Calculated properties

At the WC level, Nb substituting for Ti in delta′-Ti2N (space group I41/amd) (12.5% Nb) shows an electronic DOS in a window of about ±0.4 eV centered on the Fermi energy of 0.531 states/eV per atom.